At the RPA@r²SCAN level, Hf4TeSe3 [No. 107] shows an excess enthalpy over a mechanical mixture of P4/nmm HfTe and P4/nmm HfSe of 10.74 meV atom⁻¹.